| Formula | Symmetry | System | Method | Result |
|---|---|---|---|---|
| Si1 Sn2 Ta5 | I4/mcm, tetragonal | - | r²SCAN | density 13.62 g/cm^3; decomposition energy (negative if stable) 50 meV atom⁻¹; cohesive energy 6.59 eV atom⁻¹; density of states at the Fermi energy 0.43 per eV per atom |
| NaPaF6 | P42/m | - | r2SCAN+rVV10 | V/N 13.6 Å^3/atom |
| Br4 Cs2 I2 Ti1 | I4/mmm, tetragonal | - | r²SCAN | electronic part of the relative permittivity at the r²SCAN level 4.25 |
| S12 Sc4 Zr3 | P2/m, monoclinic | - | r²SCAN | net spin moment 0.00 μB per atom |
| Cs2 F6 Ni1 Sn1 | Fm-3m, cubic | - | HSE | band gap narrowing due to parallel spin alignment (HSE06) 0.39 eV; HSE06 energy gap of the FM spin configuration 4.23 eV |
| Ca4 O1 P1 Sb1 | I4mm, tetragonal | - | r²SCAN | E_f -1.88 eV atom⁻¹ |
| F39 K35 | P2/m, monoclinic | - | r2SCAN+rVV10 | incompressibility 21 GPa |
| Tl2PdBr5Cl | I4mm | - | r2SCAN+rVV10 | density 6.15 g/cm^3; decomposition energy (negative if stable) 2 meV atom⁻¹; cohesive energy 2.67 eV atom⁻¹ |
| Ca1 Hf1 S3 | Pnma, orthorhombic | - | r2SCAN+D3 | density 4.86 g/cm^3; decomposition energy (negative if stable) 17 meV atom⁻¹ |
| Fe2 Ni3 O8 Si1 | R-3m, rhombohedral | - | r²SCAN | density 5.41 g/cm^3; decomposition energy (negative if stable) 31 meV atom⁻¹; cohesive energy 5.36 eV atom⁻¹ |
| Cu5 Li2 S5 | R3m, rhombohedral | - | r²SCAN | V/N 15.9 Å^3/atom |
| Al1 Ge1 H1 Sr1 | P3m1, trigonal | - | r²SCAN | V/N 19.4 Å^3/atom |
| Mn6 Sc1 Sn6 | P6/mmm, hexagonal | - | GGA-PBE | net spin moment 0.98 μB per atom |
| Li1 Mn1 Na1 S2 | P3m1, trigonal | - | r²SCAN | V/N 18.9 Å^3/atom |
| In1 Pd1 Tm1 | P-62m, hexagonal | - | GGA-PBE | E_f -0.81 eV atom⁻¹ |
| Ce1 Ir1 Li1 | Pnma, orthorhombic | - | r²SCAN | E_f -0.55 eV atom⁻¹ |
| Br3 Cs1 Sr1 | Cmcm, orthorhombic | element: Cs | PBEsol, harmonic | softest optical mode frequency at q = 0 in GGA-PBEsol (negative if unstable) 30 cm⁻¹; PBEsol maximum zone-center phonon frequency without the nonanalytic term 156 cm⁻¹; minimum phonon wavenumber over wave vectors that double the unit cell (DFT-PBEsol, negative when imaginary) 17 cm⁻¹; most negative phonon frequency (PBEsol, 0 if no imaginary modes) 0 cm⁻¹; maximum phonon frequency (PBEsol) 185 cm⁻¹; average phonon frequency (PBEsol) 79 cm⁻¹ |
| LiMo2SbO8 | C2/c | - | r²SCAN | net spin moment 0.00 μB per atom |
| Ba1 Bi1 K1 | P-62m, hexagonal | - | r²SCAN | V/N 42.9 Å^3/atom |
| BiHfSbO6 | P312 | - | r2SCANh | computed bandgap energy 3.71 eV |
| C1 K1 N2 Rb1 | P-3m1, trigonal | - | r²SCAN | V/N 24.0 Å^3/atom |
| tetragonal Ru2Sn3 | - | - | HSE | computed min. direct gap 0.13 eV |
| Rh2HfIn | Fm-3m | - | r²SCAN | E_f -0.85 eV atom⁻¹ |
| Bi2 O2 Se1 | I4/mmm, tetragonal | - | HSE | computed bandgap energy 1.14 eV |